Simulation summary

rev-vdW-DF2 predicts that the elementary step cyclo[CH(SiCl)CHCHCHCH]_ads → Cp_ads + SiCl_ads at the nickel/silicon-terminated NiSi(111) surface (remark: the saddle has no imaginary mode on a rigid slab) has a length of the breaking Si-C bond in the transition state of 2.81 Å, a q_Bader(ads) at the TS of -1.43 e and a ΔZPE‡ (forward) of 0.01 eV.
rev-vdW-DF2 gives the reaction [CH3][N]1[SiH]2[N]([CH3])[C]12[CH3]* → cyclo[C(CH3)N(CH3)SiHN(CH3)]* on Ir(111) (remark: it probably has a faster way to split; further bonds break past the saddle) a length of the breaking Si-C bond in the transition state of 2.57 Å, a magnitude of the imaginary frequency at the transition state in the rigid-slab approximation of 124 cm⁻¹, a q_Bader(ads) at the TS of 0.69 e and a ΔZPE‡ (forward) of 0.02 eV.
rev-vdW-DF2 gives Si(CH₃)₂* → SiCH₃* + CH₃* on Al-terminated θ-CuAl₂(001) a length of the breaking Si-C bond in the transition state of 2.50 Å, a magnitude of the imaginary frequency at the transition state in the rigid-slab approximation of 218 cm⁻¹, a q_Bader(ads) at the TS of -1.53 e and a ΔZPE‡ (forward) of -0.05 eV.
rev-vdW-DF2 predicts that the reaction Si(CH3)3(N(C(CH3)(NCH3))(CH3))* → Si(CH3)2(N(C(CH3)(NCH3))(CH3))* + CH3* on Cu(111) has a length of the breaking Si-C bond in the transition state of 2.31 Å, a magnitude of the imaginary frequency at the transition state in the rigid-slab approximation of 220 cm⁻¹, a q_Bader(ads) at the TS of -0.06 e and a ΔZPE‡ (forward) of -0.02 eV.